First-principles data

Ga₂MgTe₂Se₂ (#5)
functional: HSE
remark: doubtful: it includes the strain energy of another functional's geometry
mixing energy relative to MgGa₂Te₄ and MgGa₂Se₄ in the I4̄ structure: 11.90 meV/atom